crystal & symmetry & theory & D(E) averaged from about 0.4 eV below to about 0.4 eV above E$_F$ [states/eV per atom] \\
\hline
Ni$_3$Ti$_2$ & C2/m & r2SCAN-L & 0.877 \\